Computed values

When ScGa<sub>3</sub>N<sub>4</sub> in #8 is calculated with r²SCAN, the formation energy per atom is -0.79 eV/atom.
When Sb<sub>2</sub>SiSe<sub>7</sub> in #4 is calculated with r²SCAN, the formation energy per atom is -0.29 eV/atom.
When Sb<sub>2</sub>SiTe<sub>5</sub> in #139 is calculated with r2SCAN+rVV10, the formation energy per atom is 0.14 eV/atom.
We ran r²SCAN on BaLa<sub>3</sub>O<sub>3</sub> in #156 and found that its formation energy per atom is -2.50 eV/atom.
When ZrAg<sub>3</sub>Si in #63 is calculated with r²SCAN, the formation energy per atom is -0.33 eV/atom.
When Li<sub>3</sub>ZnGaS<sub>4</sub> in #1 (ISPIN = 1) is calculated with r²SCAN, the formation energy per atom is -1.20 eV/atom.
When Co8Si in I4/mmm is calculated with r²SCAN, the formation energy per atom is -0.05 eV/atom.
We ran r2SCAN+rVV10 on Ca<sub>3</sub>Bi<sub>2</sub>O in #63 and found that its formation energy per atom is -1.69 eV/atom.